DFT results

| formula | space group | case | method | remark | result |
|---|---|---|---|---|---|
| RbLiHgF6 | P312 | (11-20) surface, 10.8 Å film | MS0 | doubtful: it includes the strain energy of another functional's geometry | surface energy 0.11 J/m2 |
| (001) PdNb₈ surface | No. 69 | 20.6 Å thick | PET-OMAD-S (machine-learned potential) | - | surface energy 2.39 J/m2 |
| WTi | No. 146 | Nb-on-Ti substitution (12-fold site), 1-in-16 replacement | optB88-vdW | - | density of states within about 0.4 eV of the Fermi level 1.115 states/eV per atom |
| WVO₄ | No. 109 | - | r²SCAN+rVV10 | doubtful: it includes the strain energy of another functional's geometry | formation energy -2.41 eV/atom |
| (001) Bi₂CaO₄ surface | No. 12 | 6.1 Å thick | vdW-DF3-opt2 | - | ionization potential 5.73 eV |
| RhTeBr | No. 11 | freestanding sheet, layer number N = 1 | EV93 | - | computed band gap 0.62 eV |
| Ni₅GeSi | No. 123 | neutral antisite Si on the Ge sublattice, supercell size: 28 atoms, reference: pure elements | GGA-PBEsol | - | formation energy -0.69 eV |
| scheelite-type HfGeO₄ | - | H-on-O substitution, 1-in-16 replacement | MACE-MPA-0 (machine-learned potential) | - | substitution energy 3.71 eV |